{"formula": "triclinic C7NH3Se", "sg": "P1", "xc": "r2SCAN+D3(BJ)", "remark": "doubtful", "hole mass (harmonic mean over directions) [m_e]": 0.505}
{"formula": "tetragonal O10P2TaV", "sg": "P4mm", "xc": "r²SCAN", "hole mass (harmonic mean over directions) [m_e]": 1.759, "shear modulus (Hill average) [GPa]": 59.84, "Young's modulus (Hill average) [GPa]": 151.4, "Poisson's ratio (Hill average)": 0.265, "longitudinal speed of sound in a polycrystal [km/s]": 6.347, "transverse speed of sound in a polycrystal [km/s]": 3.591}